wurtzite aluminium nitride in #186, pair made of a N vacancy and Hf substituting for Al (VN–HfAl), charge -1, spin 1/2, about C1 symmetry, nucleus: Al with 4 N at 1.87 to 1.90 Å, 3.32 Å from the atom with the most spin | DD-PBE0 on HSE06 geometries | ²⁷Al quadrupolar coupling constant 1.85 MHz | atomic spin population (Voronoi partitioning) 0.002 electrons
alpha-Al2O3 in R-3c, C on O's site next to La on Al's site, charge +1, spin 1/2, about C1 symmetry, nucleus: Al with 6 O at 1.83 to 2.03 Å, 2.53 Å from the atom with the most spin | PBEsol on HSE06 geometries (remark: this charge is never the stable one; the sign means little, as η is near 1) | ²⁷Al quadrupolar coupling constant 2.03 MHz